Simulation summary

compound & system & theory & separation of the aluminum and fluorine atoms between which the reaction forms a bond [Å] & Mayer bond order for the aluminum–fluorine bond established in the course of the reaction \\
\hline
intermediate in the gas-phase ligand metathesis ReF6 + AlH3 → ReHF5 + AlH2F & doublet, with both the old and the new bonds & ωB97X-D3(BJ) & 1.76 & 0.70 \\